We ran DD-PBE0 on HSE06 geometries on Al on Ga's site next to Mg on Ga's site in wurtzite GaN (space group P63mc) (charge 0, spin 1/2, about C1 symmetry, nucleus: Ga with 4 N at 1.91 to 1.96 Å, 1.91 Å from the atom with the most spin, the higher in isotropic coupling's size of 2 such) (remark: may not be the lowest state of this charge; not fully relaxed; the cell is far too small for this state) and found that its nuclear quadrupole coupling constant (NQCC) of gallium-69 is -10.0 MHz and its Voronoi spin population of the atom is -0.002 electrons.